Calculated properties

According to transition-state theory on RPBE//r2SCAN+rVV10, the reaction O-H* + (O)2Al(OiPr)* → (O)3Al* + iPrOH (later ligand exchange; following O-H* + AlMe2(OiPr) → O-AlMe(OiPr)* + CH4 and then O-H* + O-AlMe(OiPr)* → (O)2Al(OiPr)* + CH4; the grafted Al is bonded to two O, one OH and one Si of the surface) on amorphous SiO2 with 4.1 OH per nm² (1.45 nm² cell) (remark: r2SCAN+rVV10 missed its lab check on barriers; one patch of a glass that a learned potential made; the products lie above the transition state) has a log10 of the rate constant in s⁻¹ at 100 °C of 7.2, a log10 of the rate constant in s⁻¹ at 200 °C of 8.2, a log10 of the rate constant in s⁻¹ at 300 °C of 8.8 and a log10 of the rate constant in s⁻¹ at 400 °C of 9.3. At the ωB97M-V/C-PCM//B3LYP-D4 level, the aq. reaction producing Si(OH)₃(ONH₂) + SiH₄ from NH₂OH + Si(OH)₃(SiH₃) (1 mol dm⁻³ in pure water, undissociated forms, no explicit solvent) (remark: checked against only a few measurements) shows a ΔG_rxn at 25 °C of -116.8 kJ/mol. According to r2SCAN+rVV10, a w-AlN(0001) capacitor (Cr(110) electrodes, shorted, V = 0) (8 cation planes thick, bcc Cr strained to fit the film, abrupt single-domain model, at the interface that the polarization points away from) (remark: not checked against measurements) has an areal density of contacts between nitrogen in the film and chromium in the electrode of 24.0 per nm², a shortest distance from a film nitrogen atom to an electrode chromium atom of 1.97 Å, a mean contact distance between the film's nitrogen and the electrode's chromium atoms of 2.21 Å, an areal density of contacts between aluminum in the film and chromium in the electrode of 26.0 per nm², a shortest distance from a film aluminum atom to an electrode chromium atom of 2.67 Å and a mean contact distance between the film's aluminum and the electrode's chromium atoms of 2.81 Å. At the rev-vdW-DF2 level, an ordered monolayer of the phosphonic acid C11H25O4P (R-PO(OH)2 → RPO3H* + ½ H2, R = 11-hydroxyundecyl) on bare Mo(110) (4.77 molecules per nm², 1 per cell) shows a count of tail torsion angles in the gauche state of 0 per cell, a mean molecule–substrate bond count of 3 per molecule and an average O–Mo bond length (molecule–surface) of 2.26 Å. At the ωB97M-V//ωB97X-D3(BJ) level, loss of CF₃ from gas-phase C₇F₈⁺ to form C₆F₅⁺ (parent molecule: octafluorotoluene) (remark: not checked against measurements; a ground state's spin is unsure; spin-contaminated) shows a ΔE_diss(0 K) of 4.62 eV. According to r2SCAN + Boltzmann transport with a constant mean free path, BaPtAs2 in Cmcm (r2SCAN structure, axes c < a < b) (remark: this method missed its lab check; so anisotropic that a polycrystal's value can lie far from the mean) has an apparent Hall density at T = 295 K based on the magnitude of the average R_H of 2.72 ×10²² cm⁻³ and a Hall mobility per nanometre of carrier mean free path (T = 295 K) of 1.03 cm²/(V s). At the r2SCAN+rVV10 level, a shorted capacitor of polar (Pca21) Hf0.5Zr0.5O2 (001) on W(110) and under Mo(110) (8 cation planes thick, ordered alloy, bcc W and bcc Mo strained to fit the film, abrupt single-domain model, polarization counted from cubic fluorite) (remark: not checked against measurements; sensitive to the k-mesh; such voltages were far off in lab checks, mostly with the wrong sign) shows a built-in bias V_bi (TE minus BE electron barrier, D = 0) of -0.16 V. According to r²SCAN, an O atom (bonded to 1 In and 2 Ga; to 1 In and 3 Ga without the defect; 1.86 Å from the defect) at an O vacancy holding one H (charge +1; as H on metal; the missing O was bonded to 2 Ga and 1 Zn; nearest metals Zn at 2.2 Å, Ga at 2.2 Å, Ga at 2.4 Å, Zn at 2.8 Å and Ga at 3.2 Å) in amorphous-phase InGaZnO₄ (remark: not checked against measurements; a learned potential made the glass; without the cell's charged background, about 0.2 eV higher per unit of positive charge; with the core hole its sign may differ) has an initial-state ΔBE(O 1s) vs. the O mean in the defect-free film of 0.16 eV and an initial-state O 1s core-level binding energy shift relative to the same atom in the defect-free structure of 0.42 eV. According to rev-vdW-DF2//r2SCAN+rVV10, the reaction Mg* + 2 Cl* + 2 CO(g) → Mg vacancy + MgCl2(CO)2(g) at a top Mg atom (originally bonded to 5 Cl) on (101̄4)-oriented MgCl₂ surface (1.56 nm² slab cell) (remark: not checked against measurements) has an energy of the overall reaction per atom removed of 2.25 eV. According to CCSD(T)//ωB97X-D3(BJ), the gas-phase dissociation BH2(NHMe) → BH(NHMe) + H (remark: not checked against measurements) has a bond cleavage energy at 0 K of 4.52 eV. According to transition-state theory on r2SCAN+rVV10, the reaction RuO4 → RuO4* (between the inhibitors) at a full inhibitor layer of ethanethiol (bound by EtSH → C2H5S* + ½ H2; 6.3 per nm²) on clean (0001) surface of ruthenium (1.57 nm² surface unit cell, gas-phase pressure of 10 Pa) (remark: not checked against measurements; each molecule is taken to wait as the bound ion; from a constrained structure, not a true saddle; the adsorbed precursor is ionized, so this holds only at about one per cell; the inhibitors move aside, over an unknown barrier; the top may be a constrained point on the way into the layer; with estimated vibrations) has a log10 of the first-order pre-exponential factor for reaction of the adsorbed species in s⁻¹ at 250 °C of 11.7 and a log10(k/s⁻¹) from the adsorbed state at 250 °C of 2.0. According to rev-vdW-DF2, a 2-atom Ir cluster on bare Ge(100), with buckled dimers (p(2×2)) (lowest form found, including any reaction with the surface) (remark: the same calculation in r2SCAN+rVV10 missed its lab check; may include a change of the surface itself; an atom lies within the surface; it reacts with the surface, and a lower structure may well be missing) has a binding energy per atom relative to isolated adatoms (positive = bound) of 1.13 eV, an excess energy per atom relative to the bulk metal of 0.50 eV and an E_b = (E_slab + n E_atom − E_cluster/slab)/n of 7.21 eV.